Formula  Symmetry  Functional  Result
α-FeP4  P21/c  r2SCAN  nearest neighbours (Fe–P) 2.16 Å; nearest neighbours (P–P) 2.17 Å
imiterite (Ag₂HgS₂)  -  r2SCAN  nearest neighbours (Hg–S) 2.39 Å; nearest neighbours (Ag–S) 2.50 Å
Zr₂NbSe₆  C2/m  r2SCAN+rVV10  nearest neighbours (Nb–Se) 2.61 Å; nearest neighbours (Zr–Se) 2.68 Å
LaAsOSe₂  P4/nmm  r2SCAN+rVV10  nearest neighbours (As–Se) 2.35 Å; nearest neighbours (La–O) 2.36 Å
ScS  P6₃/mmc  r2SCAN  nearest neighbours (Sc–S) 2.55 Å
Ta₂Te₂Se  C2/m  r2SCAN+rVV10  nearest neighbours (Ta–Se) 2.58 Å; nearest neighbours (Ta–Te) 2.77 Å
MoO₂(TeO₃)  P2₁/c  r2SCAN+rVV10  nearest neighbours (Mo–O) 1.70 Å; nearest neighbours (Te–O) 1.91 Å
HfTe  P4/nmm  r2SCAN+rVV10  nearest neighbours (Hf–Te) 2.93 Å
Ca₃Cu₂Ge₂P₄  P3̄m1  r2SCAN+rVV10  nearest neighbours (Cu–P) 2.26 Å; nearest neighbours (Ge–P) 2.55 Å; nearest neighbours (Ca–P) 2.92 Å
fcc NpH₂  -  r2SCAN  nearest neighbours (Np–H) 2.31 Å
Ti2IBrCl2  Pmn21  r2SCAN+U+rVV10  nearest neighbours (Ti–Cl) 2.56 Å; nearest neighbours (Ti–Br) 2.71 Å; nearest neighbours (Ti–I) 2.89 Å
BaSrCuGe  R3m  r2SCAN+rVV10  nearest neighbours (Cu–Ge) 2.51 Å; nearest neighbours (Sr–Cu) 3.20 Å; nearest neighbours (Ba–Ge) 3.32 Å
CaBi₆V₄O₂₀  P1̄  r2SCAN  nearest neighbours (V–O) 1.70 Å; nearest neighbours (Bi–O) 2.11 Å; nearest neighbours (Ca–O) 2.36 Å
Ca3In2As4  Pnnm  r2SCAN+rVV10  nearest neighbours (In–As) 2.64 Å; nearest neighbours (Ca–As) 2.92 Å
LaFeB  P4/nmm  r2SCAN+rVV10  nearest neighbours (Fe–B) 2.09 Å; nearest neighbours (La–B) 2.86 Å
Sc₂AsSe  R3̄m  r2SCAN  nearest neighbours (Sc–As) 2.68 Å; nearest neighbours (Sc–Se) 2.79 Å
BaSn₂O₃  Pca2₁  r2SCAN+rVV10  nearest neighbours (Sn–O) 2.06 Å; nearest neighbours (Ba–O) 2.65 Å
1T-Ta₂CS₂  -  r2SCAN+rVV10  nearest neighbours (Ta–C) 2.23 Å; nearest neighbours (Ta–S) 2.48 Å
Ag₂PdBr₅  Cmcm  r2SCAN+rVV10  nearest neighbours (Pd–Br) 2.45 Å; nearest neighbours (Ag–Br) 2.71 Å
ZnFeIrO₆  P3̄1c  r2SCAN  nearest neighbours (Fe–O) 1.85 Å; nearest neighbours (Ir–O) 1.94 Å; nearest neighbours (Zn–O) 2.10 Å
Rb₂CeBr₈  C2/m  r2SCAN+rVV10  nearest neighbours (Br–Br) 2.41 Å; nearest neighbours (Ce–Br) 2.78 Å; nearest neighbours (Rb–Br) 3.33 Å
Y5W2O12  C2/m  r2SCAN+U  nearest neighbours (W–O) 1.93 Å; nearest neighbours (Y–O) 2.21 Å
Pt₃Se₄  R3̄m  r2SCAN+rVV10  nearest neighbours (Pt–Se) 2.44 Å
CaGeN₂  I4̄2d  r2SCAN  nearest neighbours (Ge–N) 1.87 Å; nearest neighbours (Ca–N) 2.41 Å